Calculations on interfacial Ru in the Cu(111)/Ti-TiN(111) coincidence interface (Ti-terminated TiN) (most stable site, one solute atom per 0.66 nm², matched at 4:3 surface cells, rotated by 30°, TiN strained by -2.4% and -2.4%) with r2SCAN (remark: an idealized interface, with no sites tried inside the TiN) yield a shortest Ru-Ti distance from the solute of 2.30 Å, a shortest Ru-Cu distance from the solute of 2.48 Å, a Bader charge of the Ru solute of -0.71 e, a Hirshfeld magnetic moment of the Ru solute of 0.00 μB and a Voronoi volume of the Ru solute of 12.8 Å³.